Simulation summary

Q: What does scalar-relativistic r²SCAN give for a neutral Pb atom interacting with a neutral Bi atom in vacuum (lowest unrestricted SCF solution located) (remark: spin-contaminated, so the true ground state's may differ)?
A: The N↑ − N↓ at 0.9 Å separation is 1.

Q: What does r²SCAN+rVV10 give for the band of the bend of OH bonded to Si (mixed with the Si-O stretch of OH bonded to Si; the lower in wavenumber of 2 such; 4 modes per cell) at the reacting site before the step O-H* + SiMe3Cl → O-SiMe2Cl* + CH4 on α-cristobalite SiO2(101) slab bearing 4.9 single silanols (≡Si-OH) per square nanometer of surface (cell covering 1.6 square nanometres) (remark: not checked against measurements)?
A: The IR band intensity per simulation cell (electric field along the surface normal) is 400 km/mol.

Q: What does rev-vdW-DF2 give for aluminum replacing one titanium atom 1.0 Å below the silicon-terminated (021) face of C49-TiSi2 (axes a < c < b, Al relaxes off the site) (remark: the real surface would probably be partly covered by its own adatoms)?
A: The Al height above the topmost atoms of the clean surface is -0.24 Å, the Al displacement from the ideal lattice site is 0.85 Å, the nearest Al–Si separation is 2.48 Å, the AIM atomic charge q_Al is 1.45 e and the largest host-lattice atomic displacement u_max is 0.19 Å.

Q: What does PBEsol on HSE06 geometries give for an O vacancy (charge +1; spin moment 1 μB; 3.1 Å into the amorphous ZrO2 from the interface; nearest its centre are Zr at 2.4 Å, Zr at 2.4 Å and O at 2.5 Å) in a stack of a-ZrO2 on a-Al2O3 (remark: atoms' shifts narrowly missed their lab check; one small model of the interface; includes a wider rearrangement of the stack)?
A: The defect-induced O 1s BE shift in the initial-state approximation (one atom, 3.0 Å from the defect center) is 0.05 eV, the defect-induced O 1s BE shift in the initial-state approximation (one atom, 3.2 Å from the defect center) is -0.02 eV, the initial-state contribution to the defect-induced O 1s binding-energy shift ΔE_B, averaged over 2 atoms 3.3 Å from the defect center (algebraically lower of 2 distinct shifts at that distance) is 0.03 eV, the initial-state O 1s BE shift due to the defect for the atom with the higher of 2 distinct values 3.3 Å from its center is 0.16 eV, the initial-state O 1s core-level shift (CLS) in binding energy due to the defect for a single atom at 3.6 Å from its centre (lower in value of 2 inequivalent sites there) is -0.03 eV and the initial-state O 1s BE shift due to the defect for the atom with the higher of 2 distinct values 3.6 Å from its center is 0.13 eV.

Q: What does LDA on r²SCAN+rVV10 geometries give for an unsupported 8-cation-layer (011) slab cleaved from ferroelectric o-Hf0.5Zr0.5O2 (Pca21) (3 NH3 adsorbed for every 37 Å² of each face, alternately stacked Hf and Zr planes, polar direction parallel to c) (remark: not checked against measurements; includes the effect of the field from its faces' net charge)?
A: The surface excess energy per unit area relative to the parent crystal and gaseous NH3 at 0 K, averaged over both sides is 0.174 J/m^2 and the energy with respect to the bulk monoclinic (P21/c) phase and isolated NH3 at 0 K is 94.2 meV per cation.

Task: estimate the DD-RSH-CAM result for Bi on In's site in zinc-blende InAs (F-43m) (remark: a further charge may be stable; this method missed its lab check).
Answer: lowest stable charge state q 0.00 e

Q: What does r2SCAN meta-GGA give for S on the Al site at the (101)[010] symmetric tilt grain boundary in θ-CuAl2 (replacing the least crowded aluminum atom, one solute atom for every 0.92 nm²) (remark: not checked against measurements; a lower structure of the clean boundary exists)?
A: The energy of the segregated solute minus that of the solute on a substitutional site in bulk CuAl2 is -0.46 eV.

Q: What does a collision-limit estimate on PBE0-D3(BJ) with Lindemann falloff give for the gas-phase reaction Hhfac → CF3C(OH)CHCO + CF3 (Hhfac: hexafluoroacetylacetone (enol), hfac: hexafluoroacetylacetonate) (remark: not checked against measurements)?
A: The decadic logarithm of the maximum rate coefficient in s⁻¹ at 300 °C in 100 Pa of N2 is -11.6.

Task: estimate the DFT-LDA result for polar orthorhombic (Pca21) ZrO2 with N on 3.12% of the anion sites and H on 3.12% of the anion sites (at zero stress, Zr32O60N2H2 supercell without domain walls, tensor axes: 1 long axis, 3 along P (P = 0 in fluorite)) (remark: not checked against measurements).
Answer: piezoelectric modulus e33 -1.38 C/m2, piezoelectric modulus e31 -1.00 C/m2, piezoelectric modulus e32 -1.56 C/m2, piezoelectric modulus e15 -0.14 C/m2 and piezoelectric modulus e24 0.71 C/m2

Task: estimate the LAK on r²SCAN geometries result for 4H-SiC (P63mc) with Sb on 2.78% of the Si sites (1.3×10²¹ cm⁻³) (periodic array of neutral dopants, site beside 4 C (quasi-cubic), at the undoped r2SCAN lattice, site symmetry 3m, no spin-orbit coupling) (remark: not checked against measurements; another form is close in energy, and other methods may prefer it).
Answer: electron–dopant scattering potential (rms matrix element × cell volume) for states 0.79 Å⁻¹ apart and 0.40 eV from the band edge 10 eV Å³

Q: What does LAK on r²SCAN geometries give for an H atom (neighbours In at 1.79 Å (which has 3 O), In at 1.79 Å (5 O); nearest O at 2.36 and 2.54 Å) at an O vacancy holding two H (charge 0; as two H on metals; the missing O was bonded to 2 In, 1 Ga and 1 Zn; nearest metals In at 1.6 Å, Ga at 1.8 Å, Zn at 2.7 Å, In at 3.3 Å and Ga at 3.8 Å) in amorphous multicomponent oxide with In, Ga and Zn cations in a mole ratio of 1:3:2 (remark: such values missed their lab check, which had only other elements; a learned potential made the glass; the structure isn't a minimum in HSE06; includes a lasting rearrangement of the glass)?
A: The electric quadrupole coupling constant C_Q of the ²H nucleus is 0.084 MHz and the quadrupolar asymmetry is 0.34.

Q: What does B2GP-PLYP-D3(BJ)//ωB97X-D3(BJ) give for the gas-phase dissociative electron attachment e⁻ + nBuOH → CH2CH2OH + C2H5⁻ (parent molecule: 1-butanol) (remark: not checked against measurements)?
A: The thermodynamic threshold energy at 0 K is 3.97 eV.

Task: estimate the RPBE at r²SCAN's lattice result for N on Ga's site in wurtzite GaN (P63mc) (charge 0, C3v symmetry, local vibrational mode: the 2nd highest of 4 found about its light atoms, degenerate, in a phonon gap) (remark: its lab check passed, but had no case like this; the structure may be metastable in r2SCAN; further local modes may be missing; may depend on the cell's size and k-points).
Answer: harmonic frequency ω 445 1/cm

Q: What does DD-PBE0 on HSE06 geometries give for a nitrogen–silicon divacancy in β-Si3N4 (charge 0, spin 1/2, on the N site with 3 Si at a mean 1.73 Å, about Cs symmetry, nucleus: Si with 4 N at 1.73 to 1.74 Å, 4.04 Å from the atom with the most spin, mean of 2 alike) (remark: the isotropic part lacks core polarization)?
A: The ²⁹Si isotropic hf coupling (A_xx + A_yy + A_zz)/3 is -1.95 MHz and the ²⁹Si anisotropic HFCC A_aniso (A∥ = A_iso + 2A_aniso) is -0.54 MHz.

Task: estimate the scalar-relativistic Hartree-Fock result for a neutral Ca atom interacting with a neutral Fe atom in vacuum (zero of energy at infinitely separated atoms, lowest electronic state obtained) (remark: not checked against measurements).
Answer: energy relative to the separated atoms at R = 0.2 Å 9813.9 eV, energy relative to the separated atoms at R = 0.25 Å 6104.5 eV, energy relative to the separated atoms at R = 0.3 Å 3936.9 eV, energy relative to the separated atoms at R = 0.35 Å 2634.2 eV, energy relative to the separated atoms at R = 0.4 Å 1837.3 eV and energy relative to the separated atoms at R = 0.45 Å 1333.5 eV

Task: estimate the r2SCAN meta-GGA result for W at the Σ3 (111)[1-10] symmetric tilt grain boundary of bcc Mo (0.69 nm² per solute atom) (remark: this method missed its lab check).
Answer: segregation energy at the most stable site, relative to a substitutional site in bulk Mo (negative = favorable segregation) 0.00 eV

Q: What does r2SCAN meta-GGA give for an O atom (bonded to 1 In, 1 Ga and 2 Zn; 3.74 Å from the defect) at an O vacancy holding one H (charge +1; as H on metal; the missing O was bonded to 1 In, 2 Ga and 1 Zn; nearest metals Ga at 1.8 Å, Zn at 1.9 Å, In at 2.6 Å, Ga at 2.9 Å and Ga at 3.3 Å) in amorphous multicomponent oxide with In, Ga and Zn cations in a mole ratio of 1:3:6 (remark: such values missed their lab check; a learned potential made the glass; includes a lasting rearrangement of the glass)?
A: The C_Q (e²qQ/h) of ¹⁷O is 3.46 MHz and the quadrupolar asymmetry is 0.56.

Task: estimate the r²SCAN+rVV10 result for anatase TiO2 with 1 Te for Ti in 16 formula units (stress-free, space group C2, the ideal anatase cell's axes a ≤ b) (remark: not checked against measurements; functionals give different space groups; includes local shifts around the defects).
Answer: average polar shift of Ti in the a direction 0.002 Å, site-averaged Ti polar displacement δ_b 0.002 Å, average Ti polar off-centering along c 0.000 Å and ionic contribution to the polarization based on formal charges 0.3 μC cm⁻²

Task: estimate the r²SCAN+rVV10 result for the reaction Si-CH3 + H2O → Si-OH + CH4 of one molecule with one Si-CH3 bond in a-SiC:H with 42 at.% H (modeled as Si40C44H60) (at one 1.88 Å bond picked as typical, with the attacked Si bonded to 4 C, and the leaving C to 3 H and 1 Si at angles of 106°, 108° and 120° to the bond, in the product) (remark: the glass is a bond-switching model).
Answer: distance between the attacked Si and the O of the molecule 1.67 Å

Q: What does HISS give for an O vacancy near the monoclinic-ZrO2(001)/amorphous-SiO2 interface (0.6 Å into the amorphous SiO2 from interface 1, at a site bonded to 1 Si + 1 Zr, Fermi level at the VBM of monoclinic ZrO2, against O2 molecules) (remark: one site in one model; not checked against measurements)?
A: The defect formation energy in charge state +2 is -4.14 eV, the defect formation energy in charge state +1 is 0.99 eV, the defect formation energy in charge state 0 is 5.61 eV and the defect formation energy in charge state -1 is 11.17 eV.

Task: estimate the r²SCAN+rVV10//rev-vdW-DF2 result for Co(0001) with adsorbed CH3C(O)O (remark: the same calculation in rev-vdW-DF2 missed its lab check).
Answer: energy of formation from CH4(g), H2O(g) and H2(g) 1.50 eV

Task: estimate the HSE06+rVV10 on r²SCAN+rVV10 geometries result for one Ca atom on defect-free freestanding single-layer 1H-WSe2 (remark: not checked against measurements).
Answer: energy barrier for passing through the monolayer from the landing site 4.37 eV

Task: estimate the r²SCAN (VASP) result for N substituting for As at the (110) antiphase boundary in GaAs (F-43m) (after shear displacement parallel to the boundary plane, starting from the ideal structure, defect charge q = 0).
Answer: Bader charge on N at the site closest to the fault plane -1.3 e, minimum N–As separation for the site nearest the fault plane 2.028 Å, N off-site displacement (site nearest the fault plane) 0.05 Å, Bader charge of N far from the fault -1.3 e, smallest nitrogen–gallium separation well away from the fault 2.071 Å and off-center displacement of N far from the fault 0.01 Å

Q: What does RPBE//rev-vdW-DF2 give for H* + TaF2* → HF* + TaF* on Si-terminated TaSi2(10-12) (remark: the saddle is only one stage's, and another may be higher; DFT didn't follow the whole path)?
A: The activation barrier with respect to the separately adsorbed reactants is 1.48 eV.